Task: estimate the RPA, on RPBE's structures result for a (111)-oriented surface of L12 Pd3La (sites: 1).
Answer: adsorption energy of H in the RPA -0.73 eV, adsorption energy of CO in the RPA -1.12 eV and adsorption energy of H less that of CO in the RPA 0.39 eV

Task: estimate the r²SCAN result for a (11-20)-oriented surface of OsRe3ZrY in No. 187.
Answer: work function 3.99 eV

Q: What does r²SCAN give for CsNb5O13 in P21/m?
A: The formation energy is -2.83 eV per atom.

Task: estimate the r²SCAN result for Ta4MoC5 in I4/m.
Answer: bulk modulus 337 GPa

Task: estimate the r²SCAN result for Be2Li6O5 in No. 5.
Answer: bulk modulus 94 GPa

Q: What does PBEsol, with faces that a learned potential relaxed and DFT didn't give for In2MgTe4 in No. 82?
A: The formation energy of a 5 nm particle, from slabs that a learned potential relaxed and DFT didn't is -0.286 eV per atom.

Task: estimate the HSEsol result for Cs7LiPt4Br8Cl16 in P2.
Answer: calculated band gap 2.54 eV

Q: What does HSE give for K2PtC2 in P-3m1?
A: The calculated band gap is 1.62 eV.